DFT results

* β-phase Si3N4(0001) at coverages of 6.0 NH2 nm⁻² and 6.0 NH nm⁻², reaction N-Si(SiCl3)Cl2* + NH2 → N-Si(SiCl3)Cl(NH2)* + Cl (ligand's substitution by a radical; following N-H* + Si2Cl6 → N-Si(SiCl3)Cl2* + HCl; the grafted Si is bonded to one NH of the surface; SiCl3 = trichlorosilyl), calculated in a cell of 1.50 square nanometers: r²SCAN+rVV10 Hirshfeld charge of the reacting Cl atom (at the transition state) -0.10 e, Hirshfeld charge of the reacting N atom (at the transition state) -0.15 e, highest occupied level of the slab (after the step, with any gaseous product gone, relative to vacuum) -4.92 eV, lowest unoccupied level of the slab (after the step, with any gaseous product gone, relative to vacuum) -1.33 eV, change in the cell's outward dipole (after the step, with any gaseous product gone, from the surface before the step) 0.03 e Å